Computed values

* (100) Ag5 Al3 surface (C2/m, #12), 13.9 Å thick film: DFT (PBEsol) E<sub>vac</sub> − E<sub>F</sub> 4.36 eV
* (10-10) Ag3 Mg3 Pd2 surface (P-62m, #189), 12.6 Å thick film: DFT (r2SCAN) E<sub>vac</sub> − E<sub>F</sub> 3.97 eV
* Al3 As2 B1 P2 (Cm, #8): GAM static dielectric constant 10.7
* N2 Te1 Zr2 (P-3m1, #164): DFT (r2SCAN) volume per atom 16.8 A^3/atom
* body-centered cubic wolfram, Pd<sub>W</sub> defect, 1 of 32 replaced: DFT (r2SCAN) (remark: doubtful) substitution energy 1.47 eV
* Bi2 La2 O2 Ti1 Zn1 (P-4m2, #115): DFT (PBEsol) volume per atom 21.6 A^3/atom
* ordered Ta<sub>0.2</sub>Nb<sub>0.8</sub>C (R-3m, #166), neutral V<sub>Nb</sub> defect (site 1 of 2), 40-atom cell, chemical potentials of the pure elements: DFT (r2SCAN) formation energy E<sub>f</sub> 4.43 eV
* As1 Ca1 Cl1 Zn1 (R-3m, #166), two-dimensional crystal, thickness 1 layer: HSE06+D3 electron affinity χ 3.43 eV
* MoCoGa (F-43m), Mn substituting for Co, 1 in 8: DFT (LDA) (remark: doubtful: the moment doesn't fit the electron count, so bands are partly filled on this k-mesh) net μ<sub>spin</sub> per cell 0.518 μ_B, largest atomic spin magnetic moment 0.289 μ_B
* Co1 Fe1 Pt2 (I4/mmm, #139): DFT (r2SCAN) electronic DOS in a window of about ±0.2 eV centered on the Fermi energy 0.425 states/eV per atom, ⟨v<sub>F</sub>⟩ 5.705 10⁵ m/s, spin polarization near the Fermi level -30.41 %, largest atomic spin magnetic moment 3.284 μ_B
* NpSb2 (Cmce), (110) surface, 4.3 Å film: PBEsol+SOC net magnetic moment μ 1.20 μB per atom
* (010) Au1 Ba1 Sc1 Te3 surface (P2<sub>1</sub>/m, #11), 13.0 Å thick film: DFT (r2SCAN) VBM depth below vacuum 4.79 eV
* Ag2 Ga1 Ge1 Sr1 (I4mm, #107), Cu<sub>Ag</sub> defect, 1 of 10 replaced: hybrid DFT (HSE06) (remark: doubtful: it includes the strain energy of another functional's geometry) substitution energy 0.04 eV
* Ba3 O1 S4 Si1 (R3m, #160): SevenNet-0+D3(BJ) (machine-learned potential) maximum zone-centre phonon frequency ω<sub>max</sub> of the modelled cell 862.3 cm-1, excess enthalpy over a mechanical mixture of P-43m Ba<sub>3</sub>SiO<sub>5</sub> and P-43m Ba<sub>3</sub>SiS<sub>5</sub> -31.50 meV per atom
* Hf2ZrS3Se3 (R3), Bi substituting for Zr, 1 in 4: r²SCAN+rVV10 calculated max. energy gap near E<sub>F</sub> 1.199 eV, calculated electronic gap between occupied and empty levels 0.000 eV
* (100) Ru1 Si3 Sr1 surface (I4mm, #107), 6.3 Å thick film: hybrid DFT (HSE06) (remark: doubtful: it includes the strain energy of another functional's geometry) surface formation energy 1.05 J m⁻²